Calculated properties

Crystal, Space group, Theory, Remark, Energy relative to the C2/m ordering [meV/atom]
MgZnO2, R-3m, MACE-MPA-0 (machine-learned potential), -, 0.092
In1 N2 Sc1, P4/mmm, WC, doubtful: it includes the strain energy of another functional's geometry, 22.45